formula  space group  theory  result
triclinic C₁₀H₉AuBrNS  P1̄  r2SCAN+rVV10  ⟨q_Bader⟩(N) -1.31 e; ⟨q_Bader⟩(H) 0.07 e; ⟨q_Bader⟩(Au) 0.19 e; ⟨q_Bader⟩(C) 0.06 e; ⟨q_Bader⟩(S) 0.32 e; ⟨q_Bader⟩(Br) -0.50 e
triclinic C₅H₁₀N₁₀O₂  P1̄  r2SCAN+rVV10  electron band mass 17.00 m0
monoclinic C₁₀H₈N₆O₄Tl₂  P2₁/c  r2SCAN+rVV10  mean Bader atomic volume of thallium 30.5 Å^3; mean Bader atomic volume of carbon 7.5 Å^3; mean Bader atomic volume of oxygen 15.3 Å^3; mean Bader atomic volume of nitrogen 14.9 Å^3; mean Bader atomic volume of hydrogen 5.4 Å^3
tetragonal PrCuGa₃  I4mm  DFT (r2SCAN)  ΔHf -0.6 eV per atom
monoclinic Sr₃Ga₂S₆  C2/c  r2SCAN shifted to the HSE06 gap  photon energy at which the direct absorption coefficient reaches 1 μm⁻¹ 4.30 eV; theoretical absorption onset relative to the band gap 0.31 eV; photon energy at which the direct absorption coefficient reaches 10 μm⁻¹ 4.61 eV; direct contribution to the absorption coefficient at 589 nm 0.00 per μm; ideal PCE at 0.5 μm absorber thickness (direct transitions only) 0.0 %
triclinic CsNiThSe₃  P1̄  r2SCAN+rVV10  electron mass 2° off the a-axis 4.1 m0; electron effective mass at 5° from the normal to the ab plane 10 m0; me* at 5° from b 41 m0
Na3Np3PuS8  R-3m  DFT (r2SCAN)  Fermi-level density of states g(EF) in the presence of SOC 0.45 per eV per atom
monoclinic Na₄MnTeO₆  C2  r2SCAN+U  electron band mass 0.45 m0
monoclinic AgPdTe₄  P2/m  r2SCAN+rVV10  Ag 4d electron count per atom (filled states) 9.8; centre of gravity of the occupied Ag 4d states with respect to the Fermi energy -4.84 eV; Pd 4d electron count per atom (filled states) 9.2; centre of gravity of the occupied Pd 4d states with respect to the Fermi energy -3.52 eV; Te 5s electron count per atom (filled states) 1.9; centre of gravity of the occupied Te 5s states with respect to the Fermi energy -11.54 eV
orthorhombic Nb₅Al  Cmmm  DFT (r2SCAN)  C11 216 GPa; C12 143 GPa; C13 135 GPa; C22 233 GPa; C23 134 GPa; C33 228 GPa
rhombohedral CaPdPt₂  R3̄m  DFT (r2SCAN)  Fermi-level density of states g(EF) in the presence of SOC 0.59 per eV per atom
triclinic RbNpH₂Br₈  P1̄  r2SCAN+rVV10  conduction-band effective mass along b 6.0 m0
MgHfO3  Cmcm  DFT (r2SCAN)  effective mass of holes in the b direction 1.2 m0; mh* (∥ c) 1.3 m0; mh* (∥ a) 1.4 m0
monoclinic Cs₃Rb₂InCl₆  C2/m  r2SCAN+rVV10  ΔHf -2.1 eV per atom
monoclinic Sr₂V₃O₉  Cc  r2SCAN+U  Pugh's ratio B/G 2.27; longitudinal sound velocity 5.82 km s⁻¹; transverse elastic wave velocity vt 3.07 km s⁻¹; average sound velocity 3.43 km s⁻¹; Debye temperature TD 431 K; κ_min 1.2 W m-1 K-1
cubic Tb₃SiBr₃  I4₁32  r2SCAN+rVV10  imaginary part of the interband dielectric function at 0.5 eV 24; imaginary part of the interband dielectric function at 0.75 eV 23; imaginary part of the interband dielectric function at 1 eV 13; imaginary part of the interband dielectric function at 1.25 eV 8.6; imaginary part of the interband dielectric function at 1.5 eV 6.6; imaginary part of the interband dielectric function at 2 eV 5.2